DFT results

| crystal | symmetry | case | method | result |
|---|---|---|---|---|
| LiTaN₂ | I4̄2d | (100) surface plane | DFT (r2SCAN) | E_surf 1.71 J/m^2 |
| Zr3Al2 | P42/mnm | - | DFT (PBEsol) | elastic shear modulus 62 GPa; elastic modulus (E) 158 GPa |
| Ge₅Te₆ | Cc | - | DFT (r2SCAN) | mean atomic volume 34.0 Å^3/atom |
| BaSn7S8 | Cm | temperature: 600, bands: hse06, carriers: holes, doping: 19 | strained cells' stresses (r2SCAN) | longitudinal modulus used as AMSET input 50 GPa |
| Ca₄Al₃CrSiBO₁₄ | P1 | - | r2SCAN+U | elastic shear modulus 52 GPa; elastic modulus (E) 136 GPa |
| CuTeCl₅ | P4/n | temperature: 300, bands: hse06, carriers: electrons, doping: 19 | r2SCAN's bands fitted to HSE06's (with spin-orbit coupling) | E_CBM − E_VBM of the bands used (HSE06+SOC) 1.43 eV |
| Sn₂Ta₂O₉ | C2/c | temperature: 300, grain: 20 | Boltzmann equation in PET-MAD, on a structure that the potential relaxed and DFT didn't | mean LTC at 300 K (phonon Boltzmann equation, machine-learned force field) 10.76 W/m·K; isotropic average of κ_l at 300 K in the absence of isotopic disorder (MLFF-based Boltzmann transport calculation) 10.85 W/m·K; MLIP-predicted mean relative line width of the phonon modes at 300 K from the Peierls-Boltzmann equation 1.10 %; coherence (tunnelling) conductivity normalised to total κ_L at 300 K (BTE, MLIP force constants) 4.00 %; four-phonon scattering fraction for heat-carrying phonons at 300 K (BTE, MLIP) 4.0 %; κ-weighted median phonon MFP (MLIP, BTE, 300 K) 51.4 nm |
| LaPr₄Ga | P3̄m1 | - | DFT (r2SCAN) | density 6.14 g/cm3; E_hull (compound itself excluded from the hull) 118 meV atom⁻¹; density of states at the Fermi level 0.96 per eV per atom |
| Sc3S4 | C2/m | (31-1) surface | DFT (r2SCAN) | WF 3.65 eV |
| Ag₃Sb₃Te₂ | P4/mmm | - | DFT (r2SCAN) | ΔH_f 0.10 eV per atom |
| Ac₂Cu₂O₅ | Pbam | - | r2SCAN+U | Λ_50 (r2SCAN+U phonon BTE, 300 K) 7.9 nm; r2SCAN+U BTE 4ph share of heat-carrying phonon scattering at T = 300 K 12.7 % |
| BiAsO₃ | Cc | - | DD-RSH-CAM with spin-orbit coupling | calculated VBM–CBM gap 4.48 eV |
| Sc2GeSe4 | R-3m | - | hybrid DFT (HSE06) | calculated smallest valence-to-conduction band separation at the same k-point 1.85 eV |
| LaNb₇O₁₉ | P1 | temperature: 300 | Boltzmann equation in r2SCAN | lattice thermal conductivity (κ_xx + κ_yy + κ_zz)/3 at 300 K (r2SCAN, BTE) 2.68 W/m·K; r2SCAN phonon thermal conductivity κ_ph in the direction of poorest heat conduction at 300 K 1.68 W/m·K; κ_L,max/κ_L,min (r2SCAN, 300 K) 2.4; average frequency-normalised phonon broadening at 300 K at the r2SCAN level 3.5 %; fractional contribution of intermode tunnelling to κ_ph at T = 300 K from the phonon Boltzmann equation in r2SCAN 29.17 % |
| Be2PdO3 | P42/mmc | - | DFT (r2SCAN) | ΔH_f -2.10 eV per atom |
| chalcopyrite cadmium tin diarsenide | - | (312) surface plane | r2SCAN+rVV10 | E_surf 0.79 J/m^2 |